According to HISS, Al_i in wurtzite AlN (P63mc) (net spin 0 μB at charge +1 and 1 μB at charge 0) (remark: such values missed their lab check) has a luminescence band width at 0 K for capture of a hole by the defect with charge 0 of 0.53 eV.